Computed values

r2SCAN meta-GGA run on Ba3Ti3O8 (P-3m1) finished: theoretical density = 5.22 g/cm^3, decomposition energy ΔEd (compound minus competing phases) = 71 meV per atom, energy of cohesion = 6.26 eV per atom